Formula	Symmetry	Method	Result
trigonal NaCu3S2	#164	PBEsol	C13 16.12 GPa; C33 25.57 GPa; C44 12.53 GPa; Poisson's ratio (Voigt–Reuss–Hill average) 0.289; isotropic aggregate VP 3.308 km/s; transverse elastic wave velocity in the polycrystal 1.801 km/s
MgZn5S4Se2	P3m1	PBEsol	C13 41.97 GPa; C33 127.8 GPa; C44 21.64 GPa; Poisson's ratio (Voigt–Reuss–Hill average) 0.324; isotropic aggregate VP 5.003 km/s; transverse elastic wave velocity in the polycrystal 2.552 km/s
rhombohedral YAsO3	#160	PBEsol	C13 51.33 GPa; C33 63.04 GPa; C44 18.90 GPa; Poisson's ratio (Voigt–Reuss–Hill average) 0.367; isotropic aggregate VP 4.974 km/s; transverse elastic wave velocity in the polycrystal 2.280 km/s
trigonal KIrS2	#164	PBEsol	C13 39.03 GPa; C33 111.4 GPa; C44 31.01 GPa; Poisson's ratio (Voigt–Reuss–Hill average) 0.273; isotropic aggregate VP 4.646 km/s; transverse elastic wave velocity in the polycrystal 2.597 km/s
RhNiMg2	P4/mmm	HSE06	C13 85.27 GPa; C33 169.3 GPa; C44 78.19 GPa; Poisson's ratio (Voigt–Reuss–Hill average) 0.264; isotropic aggregate VP 5.648 km/s; transverse elastic wave velocity in the polycrystal 3.198 km/s
trigonal TlGaAlP3	#156	PBEsol	C13 39.99 GPa; C33 149.1 GPa; C44 34.63 GPa; Poisson's ratio (Voigt–Reuss–Hill average) 0.273; isotropic aggregate VP 5.090 km/s; transverse elastic wave velocity in the polycrystal 2.844 km/s
tetragonal HfPtO4	#109	SG4	C13 205.3 GPa; C33 392.9 GPa; C44 86.37 GPa; Poisson's ratio (Voigt–Reuss–Hill average) 0.346; isotropic aggregate VP 5.784 km/s; transverse elastic wave velocity in the polycrystal 2.803 km/s
tetragonal KNaMgTe2	#119	WC	C13 9.28 GPa; C33 35.16 GPa; C44 1.64 GPa; Poisson's ratio (Voigt–Reuss–Hill average) 0.357
trigonal Mg2BeCd3Te6	#156	PBEsol	C13 28.95 GPa; C33 74.49 GPa; C44 12.02 GPa; Poisson's ratio (Voigt–Reuss–Hill average) 0.349; isotropic aggregate VP 3.439 km/s; transverse elastic wave velocity in the polycrystal 1.658 km/s
tetragonal LiAgZnSiSe4	#82	PBEsol	C13 39.10 GPa; C33 68.46 GPa; C44 19.17 GPa; Poisson's ratio (Voigt–Reuss–Hill average) 0.339; isotropic aggregate VP 3.919 km/s; transverse elastic wave velocity in the polycrystal 1.936 km/s
trigonal MgCd2Zn3Se6	#156	PBEsol	C13 37.66 GPa; C33 102.2 GPa; C44 16.42 GPa; Poisson's ratio (Voigt–Reuss–Hill average) 0.343; isotropic aggregate VP 3.998 km/s; transverse elastic wave velocity in the polycrystal 1.955 km/s
rhombohedral RbBiIn2Cl6	#146	HSE06	C13 8.92 GPa; C33 11.55 GPa; C44 4.25 GPa; Poisson's ratio (Voigt–Reuss–Hill average) 0.421; isotropic aggregate VP 2.076 km/s; transverse elastic wave velocity in the polycrystal 0.765 km/s